Simulation summary

Q: What does DFT-HSE06 give for Bi2N [#141]?
A: The density of states within about 0.2 eV of the Fermi level is 0.311 states/eV per atom.

Task: estimate the r²SCAN+SOC result for AgCuZnGeTe4 [#82].
Answer: density of states within about 0.2 eV of the Fermi level 0.065 states/eV per atom

Task: estimate the DFT-r2SCAN result for TiVGaAl [#47].
Answer: density of states within about 0.2 eV of the Fermi level 0.610 states/eV per atom and mean Fermi velocity 4.260 10⁵ m/s

Q: What does DFT (LDA) give for ordered Mg0.5Zn1.5Pd [#191]?
A: The density of states within about 0.2 eV of the Fermi level is 0.305 states/eV per atom.